[SG4] Ga5AsSb4 [R3m]: density of states within about 0.2 eV of the Fermi level = 0.035 states/eV per atom
[LAK] Sn2Mo3V3 [R32], constrained to the V3Mo3Ge2 lattice: density of states within about 0.2 eV of the Fermi level = 0.398 states/eV per atom
[LDA (VWN)] Nb3Te2 [I4/mmm], -1% biaxial strain in the (001) plane: density of states within about 0.2 eV of the Fermi level = 0.483 states/eV per atom
[HSE12] VZrHf2N4 [P3m1]: density of states within about 0.2 eV of the Fermi level = 0.289 states/eV per atom
[r2SCAN+rVV10] AlCo3Mn2 [Cmmm]: density of states within about 0.2 eV of the Fermi level = 0.413 states/eV per atom, spin polarisation near the Fermi level = 61.63 %, largest spin moment on one atom = 2.982 μB
[rev-vdW-DF2] ZrV2N [Cmmm]: density of states within about 0.2 eV of the Fermi level = 1.064 states/eV per atom, mean Fermi velocity = 2.036 10⁵ m/s
[r2SCAN] MgSc2Si2 [P4/mbm] (remark: doubtful): density of states within about 0.2 eV of the Fermi level = 0.314 states/eV per atom
[LDA] FeCr3Mo2 [R-3m], pressure: 8 GPa: density of states within about 0.2 eV of the Fermi level = 1.370 states/eV per atom